SiI3 adsorbed on Si-terminated tetragonal MoSi2(112) by rev-vdW-DF2 → shortest Si_ads–Si_surf distance 2.35 Å, length of the longest I-Si bond within the adsorbed species 2.49 Å
Y-doped polar orthorhombic HfO2 (Pca2₁) with Y on 6.25% of cation sites and charge-compensating vacancies on 1.56% of O sites, (001) film at -2% biaxial strain, one quasi-random Hf30Y2O63 cell by r²SCAN+rVV10 (remark: not checked against measurements) → average low-frequency dielectric constant at constant strain 19.7, static dielectric constant perpendicular to the film plane at constant strain 21.5, average high-frequency dielectric constant ε∞ 4.68, clamped static relative permittivity along a (long axis) 17.4, εb at fixed strain (static) 20.4, clamped static relative permittivity along the polar axis c 21.5
a-Si:H (10% H, H12Si108 cell), one NH3 molecule, at one cell's bottleneck, in a ring of 12 Si atoms, centred 2.25 Å from the nearest atom of the undisturbed glass, closest contact H to H 1.79 Å by PBE0-D3(BJ) on r²SCAN+rVV10 geometries (remark: not checked against measurements; a learned potential made the glass; bonds of the glass change; for the intact gas, which may also react with the glass; another electronic state may be lower; a lower path may be missing) → bottleneck energy of the easiest permeation path through the glass, relative to the permeant in vacuum 2.54 eV
4H-SiC, point defect Nb_C, 4H polytype, quasi-cubic (k) C site, charge +2, 1 unpaired electron, Nb relaxed off the site by GGA-PBEsol (remark: from a small supercell, whose images affect the defect strongly) → smallest eigenvalue of the on-site force-constant matrix of Nb 15.4 eV/Å², on-site IFC of Nb (intermediate axis) 20.0 eV/Å², Nb self-force constant along the stiffest principal axis 34.1 eV/Å²
aqueous cleavage of the As-O bond of As(OH)2-OAs(OH)2 (a cluster model of the native oxide of a III-V compound of As) by HF, 3 further explicit waters, etchant at 1 mol/L, direct path with no adduct by LC-ωPBE-D3(BJ)/SMD//B3LYP-D4 (remark: this method missed its lab check; the change with temperature is unreliable) → log10 of the pseudo-first-order Eyring rate constant per bond in s⁻¹ at 80 °C and 1 mol/L etchant 0.5
adsorbate-free Cu(111) surface, ordered monolayer of the thiol C12H26S (R-SH → RS* + ½ H2, R = dodecyl), 4.55 molecules per nm², 1 per cell by r²SCAN+rVV10 on rev-vdW-DF2 geometries (remark: not checked against measurements) → Φ_bare 4.96 eV
diffusion of subsurface O toward the Al-terminated Al3Ta(110) surface, the most weakly bound atom of an adsorbed layer of 10.0 O atoms/nm² (7 per cell), with the others left on the surface, from its most stable site 2.15 to 5 Å deep to that up to 2.15 Å deep by r²SCAN+rVV10 + harmonic transition-state theory on rescaled rev-vdW-DF2 geometries and vibrations (remark: not checked against measurements) → decimal logarithm of the rate constant k in reciprocal seconds at 200 °C 10.3, decimal logarithm of the rate constant k in reciprocal seconds at 300 °C 10.7, decimal logarithm of the rate constant k in reciprocal seconds at 400 °C 11.0
am-HfO2 with a surface OH concentration of 6.7 per nm², surface O atom (bonded to 2 H and Hf; donating an H bond to Cl, donating an H bond to O; 0.1 Å below the adsorbate-free surface's top heavy atom) beside intact adsorbed ZrCl4, coverage 0.84 per nm² by r²SCAN on r²SCAN+rVV10 geometries (remark: one small patch, and a learned potential made the glass; a bond of the surface opens) → ground-state q_Bader(O) -1.33 e, Bader charge on O in the core-hole state, including the charge of the hole -0.83 e
elementary step Ti(NH2)Br2* → Ti(NH)Br2* + H* at the N/Ti-terminated (100) surface of TiN by optB88-vdW//rev-vdW-DF2 (remark: the same calculation in rev-vdW-DF2 missed its lab check) → activation barrier relative to the adsorbed reactant 1.03 eV
loss of one I atom from adsorbed TiI4 to the surface, forming TiI3* and I*, on Al-terminated Al3Ti(110) by RPBE//rev-vdW-DF2 (remark: this method puts whole depositions too far uphill) → reaction energy relative to isolated adsorbed species, without coadsorbate interactions -0.22 eV
dissociation of SiI3OC(CH3)(CHC(CH3)(O))* into acac* and SiI3* on Si-terminated CoSi2(111), acac: acetylacetonate by harmonic transition-state theory on r²SCAN+rVV10//rev-vdW-DF2 (remark: the same calculation in rev-vdW-DF2 missed its lab check on barriers; only an estimate, as no saddle converged) → log10 kb (s⁻¹ per site, unit coverages) at 300 °C -0.7, log10 of the fraction of gas-phase collisions with the surface that lead to reaction at 300 °C 0.0
cubic Mo in Im-3m, cubic, atomic H_ads on the (110) face, unreconstructed, with the step along [1-11], on the vicinal (5 4 -1) surface with terraces 11.5 Å wide, one H per 8.1 Å of step, with H at the step, bonded to 2 Mo of the step's foot and 1 Mo of the terrace by GGA-PBEsol → height relative to the unrelaxed step edge -1.07 Å, lateral position relative to the bulk-terminated step edge (lower-terrace side positive) 2.26 Å, shortest hydrogen-molybdenum distance 1.93 Å
antiparallel bilayer of WS2 on MoS2 midway between AbA BaB and AbA CbC stacking, sites lettered from the bottom, anions in capitals, strained to a common lattice, in an applied vertical field D/ε0, positive upward, atoms held fixed by rev-vdW-DF2 (remark: not checked against measurements) → energy relative to AbA BaB stacking at -2 V/nm 21.52 meV per unit cell, energy relative to AbA BaB stacking at -1 V/nm 21.55 meV per unit cell, energy relative to AbA BaB stacking at -0.4 V/nm 21.57 meV per unit cell, energy relative to AbA BaB stacking at 0 V/nm 21.58 meV per unit cell, energy relative to AbA BaB stacking at 0.4 V/nm 21.58 meV per unit cell, energy relative to AbA BaB stacking at 1 V/nm 21.59 meV per unit cell
Si(100)-(2×1), with one NH2 and one H on each dimer, and every NH2 on the same side of the row, recoil ejection of SiH from the surface, kick along the outward normal to the group SiH as a whole, which has 3 Si-Si bonds to the surface and whose Si lies 2.28 Å below the highest atom, 1.18 nm² cell at 0 K by r2SCAN meta-GGA (remark: this method missed its lab check on differences between elements' cohesive energies) → ΔE for removal of neutral SiH to infinity (all atoms frozen) 7.04 eV
amorphous oxide with a metal composition of In:Ga:Zn = 5:1:6, O atom (bonded to 1 In and 3 Zn; 2.60 Å from the defect) at an O vacancy holding one H (charge +1; as H on metal; the missing O was bonded to 1 In and 3 Zn; nearest metals Zn at 1.8 Å, In at 2.1 Å, Zn at 2.4 Å, Zn at 2.4 Å and In at 3.6 Å) by HSE06 on r²SCAN geometries (remark: such values missed their lab check; a learned potential made the glass) → ¹⁷O quadrupole coupling C_Q (eQV_zz/h) 4.01 MHz
gas-phase dissociation SiMe3(OAc)⁻ → SiMe2(OAc)⁻ (rearranged) + CH3 by ωB97M-V//ωB97X-D3(BJ) (remark: not checked against measurements; the ion is at best metastable) → energy change on dissociation at 0 K 1.73 eV
short-circuited capacitor of tetragonal P42/nmc HfO2(100) with Ti-terminated TiN(111) electrodes, 8 cation planes thick, clamped to the polar phase's lattice, pseudocubic indices, fourfold axis in the plane along the polar phase's long axis, rock-salt TiN strained to fit the film, abrupt single-domain model by LDA on r²SCAN+rVV10 geometries (remark: not checked against measurements) → total energy referenced to the corresponding polar-phase capacitor 31 meV per formula unit, part of the energy relative to the polar capacitor that comes from the two interfaces and the field -0.49 J/m²
Zn/Zr co-substituted wurtzite GaN with cation-site fractions of 8.33% Zn and 8.33% Zr, (0001) film at 0% biaxial strain, one quasi-random Ga40Zn4Zr4N48 cell by r²SCAN+rVV10 → mean Bader charge on Ga atoms 1.66 e, mean Bader charge on Zn atoms 1.11 e, mean Bader charge on Zr atoms 2.30 e, mean Bader charge on N atoms -1.67 e
beta-Si3N4, point defect Mn_i by DD-RSH-CAM (remark: a lower state may be missing; less sure for a partly filled d or f shell; this method missed its lab check) → (2+/+) level relative to the valence band maximum 4.33 eV, (2+/+) level's depth below the conduction band minimum 2.55 eV, (+/2-) level relative to the valence band maximum 5.68 eV, (+/2-) level's depth below the conduction band minimum 1.20 eV
gaseous TiF(OH)2, name: fluorodihydroxotitanium by ωB97M-V//ωB97X-D3(BJ) → Ti(3d) character of the hole left by vertical ionisation 76 %, Ti(4s) character of the hole left by vertical ionisation 16 %, share of the vertical-ionization hole orbital not accounted for by the isolated atoms' occupied shells 6 %, root-mean-square (RMS) radius of the orbital from which the electron is removed in vertical ionization 1.2 Å
cubic CoSi in P2_13, cubic, randomly distributed C interstitials, 6.2 per 100 lattice sites by LDA on PBEsol geometries (remark: the interstitials may not be on their most stable site; a cell changed shape, which a film might not allow; not fully relaxed) → N(EF) 0.35 states/(eV atom)
amorphous oxide with a metal composition of In:Ga:Zn = 1:1:4, Zn atom (neighbours O at 1.90, 1.93, 1.96 and 2.07 Å; nearest metal Zn at 3.05 Å; 3.33 Å from the defect) at interstitial H (charge 0; as H on metal; nearest metals Zn at 1.8 Å, Zn at 1.8 Å, Ga at 3.1 Å, In at 3.1 Å and Zn at 3.2 Å) by LAK on r²SCAN geometries (remark: a learned potential made the glass; the structure isn't a minimum in HSE06; this form is never the stable one in HSE06) → spin-up minus spin-down s-electron count in the atomic PAW sphere -0.001 electrons, atomic p spin population (PAW sphere) -0.001 electrons, nd↑ − nd↓ in the atom's PAW sphere 0.003 electrons
gaseous B(NH2)2, name: diamidoboron by ωB97M-V//ωB97X-D3(BJ) → B(2p) character of the hole left by vertical ionisation 49 %, B(2s) character of the hole left by vertical ionisation 25 %, H(1s) character of the hole left by vertical ionisation 13 %, share of the vertical-ionization hole orbital not accounted for by the isolated atoms' occupied shells 8 %, root-mean-square (RMS) radius of the orbital from which the electron is removed in vertical ionization 1.4 Å
W(110) (clean surface), reaction C6H9* + H2 → hexyne + H* at a full inhibitor layer of 3-hexyne (bound by hexyne → C6H9* + ½ H2; 3.4 per nm²), 1.48 nm² cell, gas at 10 Pa by transition-state theory on rev-vdW-DF2//r²SCAN+rVV10 (remark: r2SCAN+rVV10 missed its lab check on layers' densities and losses; a barrierless path may exist; a higher saddle may lie on the way; the loss may only thin the layer; the saddle may be that of another motion) → log10 of the net turnover frequency in s⁻¹ at 150 °C, neglecting competing reactions -26.2, log10 of the net turnover frequency in s⁻¹ at 250 °C, neglecting competing reactions -17.4, log10 of the net turnover frequency in s⁻¹ at 350 °C, neglecting competing reactions -12.6, log10 of the net turnover frequency in s⁻¹ at 450 °C, neglecting competing reactions -9.6